DFT results

Compound  Case  Theory  Result
second transition state for Ge–O bond cleavage in the GeO₂ cluster model Ge(OGeH₃)(OH)₂-OGeH₃ by HF and H₃O⁺ in aqueous solution  3 further explicit waters, etchant at 1 mol/L, its parts already together, associative path; at this point: Ge-O breaks  ωB97M-V/SMD//B3LYP-D4  Ge-O Wiberg bond order (bond to the leaving group) 0.05; intrinsic atomic orbital (IAO) charge on the Ge center 1.83 e; intrinsic atomic orbital (IAO) charge of the departing oxygen -0.81 e
first intermediate in the aqueous cleavage of the Ge-O bond of GeF3-OSi(OH)3 (a cluster model of a silicate of Ge) by HF  3 further explicit waters, etchant at 1 mol/L, associative path; at this point: adduct  ωB97M-V/SMD//B3LYP-D4  Ge-O Wiberg bond order (bond to the leaving group) 0.72; intrinsic atomic orbital (IAO) charge on the Ge center 1.92 e; intrinsic atomic orbital (IAO) charge of the departing oxygen -0.98 e
the fifth transition state in the aqueous cleavage of the Ge-O bond of Ge(OH)3-OGe(OH)3 (a cluster model of GeO2) by oxalic acid  3 further explicit waters, etchant at 1 mol/L, associative path; at this point: 2 H transfers  ωB97M-V/SMD//B3LYP-D4  Ge-O Wiberg bond order (bond to the leaving group) 0.34; intrinsic atomic orbital (IAO) charge on the Ge center 1.70 e; intrinsic atomic orbital (IAO) charge of the departing oxygen -0.79 e
first transition state in the aqueous cleavage of the Ge-O bond of Ge(OH)3-OSiH3 (a cluster model of SiGe's oxide) by HF  1 further explicit water, etchant at 1 mol/L, associative path; at this point: Ge-F forms and 2 H transfers  ωB97M-V/SMD//B3LYP-D4  Ge-O Wiberg bond order (bond to the leaving group) 0.66; intrinsic atomic orbital (IAO) charge on the Ge center 1.76 e; intrinsic atomic orbital (IAO) charge of the departing oxygen -1.00 e; WBI of the forming Ge–F bond 0.22
intermediate of water-mediated Ge-O bond cleavage in Ge(OH)₃-OGe(OH)₃ (GeO₂ cluster model) in aqueous solution  1 further explicit water, in pure water, associative path; at this point: adduct  ωB97M-V/SMD//B3LYP-D4  Ge-O Wiberg bond order (bond to the leaving group) 0.69; intrinsic atomic orbital (IAO) charge on the Ge center 1.74 e; intrinsic atomic orbital (IAO) charge of the departing oxygen -0.94 e
third intermediate in the aqueous cleavage of the Ge-O bond of Ge(OH)3-OGe(OH)3 (a cluster model of GeO2) by acid hydrolysis with H3O⁺  4 further explicit waters, etchant at 1 mol/L, associative path; at this point: adduct  ωB97M-V/SMD//B3LYP-D4  Ge-O Wiberg bond order (bond to the leaving group) 0.31; intrinsic atomic orbital (IAO) charge on the Ge center 1.75 e; intrinsic atomic orbital (IAO) charge of the departing oxygen -0.80 e